According to r²SCAN+rVV10//rev-vdW-DF2, the SiH2Cl2* → SiHCl2* + H* step on a CoSi(100) slab with Co/Si termination and 3.2 Me-amd per nm² already adsorbed (1.56 nm² cell, Me-amd: N,N'-dimethylacetamidinate) (remark: the same calculation in rev-vdW-DF2 missed its lab check on clean surfaces' barriers; the layer has a lower arrangement that the search missed; only an estimate, as no saddle converged; the slab's lower magnetic state isn't used; it binds differently on the clean surface; the clean surface's cell may differ in width; the top lies below the separated reactants or products) has a ΔE_TS relative to the clean surface (gas-phase reference for both) of 0.78 eV.
At the rev-vdW-DF2 level, the reaction Co(iPr-dad)2* → Co(iPr-dad)* + iPr-dad* on Si-terminated CoSi2(111) precovered with 5.4 Cl per nm² (1.49 nm² cell, iPr-dad: 1,4-diisopropyl-1,4-diazabutadiene) (remark: this method missed its lab check on clean surfaces' barriers; DFT didn't follow the whole path; it binds differently on the clean surface) shows a ΔE_TS relative to the clean surface (gas-phase reference for both) of 0.77 eV.
According to RPBE//rev-vdW-DF2, the dissociation of adsorbed HCOOH to adsorbed COOH and H on Ir(211) with 1.6 preadsorbed acetylacetonate ligands per nm² (1.82 nm² cell, acac: acetylacetonate) (remark: the layer has a lower arrangement that the search missed; counts from the reactant's rearranged layer; the top may be too high, as its layer is in a higher form than the reactant's; the search may have missed a lower arrangement of the layer; the clean surface's cell may differ in width; the clean surface's value is doubtful) has a ΔE_TS relative to the clean surface (gas-phase reference for both) of 0.28 eV.
At the RPBE//rev-vdW-DF2 level, the reaction Rh(C2H4)2(acac)* → Rh(CH3C(O)CHC(CH2)O)(C2H4)2* + H* on Rh(211) precovered with 4.5 Si per nm² (1.78 nm² cell, acac: acetylacetonate) (remark: it binds differently on the clean surface) shows a ΔE_TS relative to the clean surface (gas-phase reference for both) of 0.37 eV.
At the RPBE//rev-vdW-DF2 level, *(CH3)2NNH2 → *CH3N(CH2)NH2 + *H on CH2CHCH2*-precovered Ru(0001), 2.9 CH2CHCH2* nm⁻² (surface cell area 1.02 nm²) shows a ΔE_TS relative to the clean surface (gas-phase reference for both) of 1.32 eV.
According to rev-vdW-DF2, bromine-assisted abstraction CH3OH* + Br* → CH3O* + HBr* on Mo(321) precovered with 6.3 Br per nm² (surface cell area 1.11 nm²) (remark: this method missed its lab check on clean surfaces' barriers; it binds differently on the clean surface) has a ΔE_TS relative to the clean surface (gas-phase reference for both) of 0.82 eV.
At the optB88-vdW//rev-vdW-DF2 level, the reaction SiHCl3* → SiHCl2* + Cl* on Si-terminated NbSi2(10-12) precovered with 5.2 I per nm² (1.53 nm² cell) (remark: the same calculation in rev-vdW-DF2 missed its lab check on clean surfaces' barriers; the clean surface's value is doubtful; it binds differently on the clean surface) shows a ΔE_TS relative to the clean surface (gas-phase reference for both) of 1.39 eV.
At the RPBE//rev-vdW-DF2 level, the reaction AlH3(N(CH3)3)* → AlH3* + N(CH3)3* on Al-terminated RuAl(100) precovered with 1.9 dmbd per nm² (1.61 nm² cell, dmbd: 2,3-dimethylbutadiene) (remark: only an estimate, as no saddle converged; the clean surface's cell may differ in width) shows a ΔE_TS relative to the clean surface (gas-phase reference for both) of 0.26 eV.
According to optB88-vdW//rev-vdW-DF2, the reaction Ni(iPr-amd)2* → Ni(iPr-amd)* + iPr-amd* on Al/Ni-terminated NiAl(110) precovered with 7.3 CH3 per nm² (1.64 nm² cell, iPr-amd: N,N'-diisopropylacetamidinate) (remark: the same calculation in rev-vdW-DF2 missed its lab check on clean surfaces' barriers; the barrier may be too high, as the path starts above the reactants' lowest state; the clean surface was searched harder than the layer; only an estimate, as no saddle converged; it binds differently on the clean surface) has a ΔE_TS relative to the clean surface (gas-phase reference for both) of 3.47 eV.
According to rev-vdW-DF2, the SiH2I2* → SiH2I* + I* step on Si-terminated TaSi2(10-12) at a N(CH3)2 precoverage of 3.9 nm⁻² (surface cell area 1.53 nm²) (remark: this method missed its lab check on clean surfaces' barriers; the layer rearranges into a higher form than its reference, and a lower one may exist; only an estimate, as no saddle converged; it binds differently on the clean surface) has a ΔE_TS relative to the clean surface (gas-phase reference for both) of 1.41 eV.
According to RPBE//rev-vdW-DF2, the reaction SiCH3* → CH3* + Si* on Si-terminated IrSi(011) (axes b < a < c) precovered with 12.7 Si per nm² (1.57 nm² cell) has a ΔE_TS relative to the clean surface (gas-phase reference for both) of 0.93 eV.
At the rev-vdW-DF2 level, the reaction AlI3* → AlI2* + I* on Al/Ir-terminated IrAl(110) precovered with 15.6 Ir per nm² (1.02 nm² cell) (remark: this method missed its lab check on clean surfaces' barriers; the clean surface's value is doubtful) shows a ΔE_TS relative to the clean surface (gas-phase reference for both) of -0.21 eV.
At the r²SCAN+rVV10//rev-vdW-DF2 level, the reaction Ti(N(CH3)2)2Cl2* → Ti(CH3NCH2)(N(CH3)2)Cl2* + H* on Al-terminated γ-TiAl(110) precovered with 5.8 C2H5 per nm² (surface cell area 1.37 nm²) (remark: the same calculation in rev-vdW-DF2 missed its lab check on clean surfaces' barriers; the surface itself rearranges; the energy of spin polarization is rev-vdW-DF2's; may include a further rebuilding of the surface; the slab's lower magnetic state isn't used; it binds differently on the clean surface) shows a ΔE_TS relative to the clean surface (gas-phase reference for both) of 2.59 eV.
At the r²SCAN+rVV10//rev-vdW-DF2 level, the reaction Al(N(CH3)2)2(CH3)* → Al(N(CH3)2)(CH3)* + N(CH3)2* on Al-terminated Al3Ti(110) precovered with 8.6 C per nm² (surface cell area 1.4 nm²) (remark: the same calculation in rev-vdW-DF2 missed its lab check on clean surfaces' barriers; the layer has a lower arrangement that the search missed; the surface itself rearranges; counts from the reactant's rearranged layer; may include a further rebuilding of the surface; it binds differently on the clean surface) shows a ΔE_TS relative to the clean surface (gas-phase reference for both) of -1.99 eV.
At the RPBE//rev-vdW-DF2 level, the reaction RuCl4* + Si* → RuCl3* + SiCl* on Ru/Si-terminated CsCl-type RuSi(110) precovered with 14.4 Si per nm² (surface cell area 0.97 nm²) (remark: the surface itself rearranges; only an estimate, as no saddle converged; it binds differently on the clean surface) shows a ΔE_TS relative to the clean surface (gas-phase reference for both) of 1.69 eV.
According to optB88-vdW//rev-vdW-DF2, SiH2I2* → SiHI2* + H* on I-precovered, Si-terminated tetragonal WSi2(112) (5.6 I/nm²) (surface cell area 1.24 nm²) (remark: the same calculation in rev-vdW-DF2 missed its lab check on clean surfaces' barriers; the layer has a lower arrangement that the search missed; the barrier may be too high, as the path starts above the reactants' lowest state; the surface itself rearranges; the layer rearranges into a higher form than its reference, and a lower one may exist; may include a further rebuilding of the surface; a lower path, on which other bonds change too, may exist; it binds differently on the clean surface) has a ΔE_TS relative to the clean surface (gas-phase reference for both) of 2.29 eV.
According to optB88-vdW//rev-vdW-DF2, MoBr4* → MoBr3* + Br* on Cl-precovered, Si-terminated tetragonal MoSi2(112) (8.1 Cl/nm²) (surface cell area 1.24 nm²) (remark: the same calculation in rev-vdW-DF2 missed its lab check on clean surfaces' barriers; the layer has a lower arrangement that the search missed; the saddle has no imaginary mode on a rigid slab; the surface itself rearranges; the layer rearranges into a higher form than its reference, and a lower one may exist; may include a further rebuilding of the surface; it binds differently on the clean surface) has a ΔE_TS relative to the clean surface (gas-phase reference for both) of 3.78 eV.
According to optB88-vdW//rev-vdW-DF2, the reaction Ni(iPr-dad)2* → Ni(iPr-dad)* + iPr-dad* on Ni/Si-terminated NiSi(111) precovered with 3.9 Cl per nm² (1.54 nm² cell, iPr-dad: 1,4-diisopropyl-1,4-diazabutadiene) (remark: the same calculation in rev-vdW-DF2 missed its lab check on clean surfaces' barriers; the search may have missed a lower arrangement of the layer; the clean surface's value is doubtful; it binds differently on the clean surface) has a ΔE_TS relative to the clean surface (gas-phase reference for both) of 1.63 eV.
At the rev-vdW-DF2 level, the reaction Sc(MeCp)3* → Sc(cyclo[C(CH2)CHCHCHCH])(MeCp)2* + H* on Al/Sc-terminated Al3Sc(111) precovered with 6.9 CH3 per nm² (2.03 nm² cell) (remark: this method missed its lab check on clean surfaces' barriers; the surface itself rearranges; the layer rearranges into a higher form than its reference, and a lower one may exist; it binds differently on the clean surface) shows a ΔE_TS relative to the clean surface (gas-phase reference for both) of 1.22 eV.
At the r²SCAN+rVV10//rev-vdW-DF2 level, the reaction Ni(CO)* → Ni* + CO* on Si-terminated NiSi2(111) precovered with 15.6 Ni per nm² (surface cell area 1.15 nm²) (remark: the same calculation in rev-vdW-DF2 missed its lab check on clean surfaces' barriers; the clean surface's value is doubtful) shows a ΔE_TS relative to the clean surface (gas-phase reference for both) of -0.09 eV.
At the optB88-vdW//rev-vdW-DF2 level, the reaction Cu(hfac)(cod)* → Cu(hfac)* + cod* on Al-terminated θ-CuAl2(001) precovered with 21.9 Cu per nm² (1.83 nm² cell, cod: 1,5-cyclooctadiene, hfac: hexafluoroacetylacetonate) (remark: the same calculation in rev-vdW-DF2 missed its lab check on clean surfaces' barriers; the barrier may be far too high, as the path may not begin at the reactant's lowest pose; counts from the reactant's rearranged layer; the top may be too high, as its layer is in a higher form than the reactant's; the layer is metastable; only an estimate, as no saddle converged; it binds differently on the clean surface) shows a ΔE_TS relative to the clean surface (gas-phase reference for both) of 0.81 eV.